Simulation summary

We ran ωB97M-V/C-PCM//B3LYP-D4 on the aqueous reaction HF + Sc(OH)2(OSc(OH)2(H2O))(H2O) → ScF(OH)2(H2O) + Sc(OH)3(H2O) (undissociated molecules at 1 mol/L in pure water, no explicit solvent) (remark: checked against only a few measurements) and found that its ΔG_rxn at 25 °C is -21.6 kJ mol⁻¹.
When the aqueous process yielding SiF(OH)2(OS(O)2(OH)) + SiH3(OH) from H2SO4 + SiF(OH)2(OSiH3) (un-ionized molecules at 1 M in pure water, without explicit solvation) is calculated with ωB97M-V/C-PCM//B3LYP-D4 (remark: checked against only a few measurements), the ΔG_rxn at 25 °C is 29.9 kJ mol⁻¹.
We ran ωB97M-V/C-PCM//B3LYP-D4 on the aqueous reaction HF + [SiH(OH)(BH3)(SiH3)]⁻ → [SiF(OH)(BH3)(SiH3)]⁻ + H2 (un-ionized molecules at 1 M in pure water, without explicit solvation) (remark: ωB97M-V favors borates' fluorination far too much, to judge by measurements; continuum solvation is poor at so high a charge) and found that its ΔG_rxn at 25 °C is -126.5 kJ mol⁻¹.
We ran LC-ωPBE-D3(BJ)/SMD//B3LYP-D4 on the aqueous-phase process Si(NH2)3(NHSiH3) + H2SO4 → SiH3(NH2) + Si(NH2)3(OS(O)2(OH)) (un-ionized molecules at 1 M in pure water, without explicit solvation) (remark: checked against only a few measurements) and found that its ΔG_rxn at 25 °C is -122.7 kJ mol⁻¹.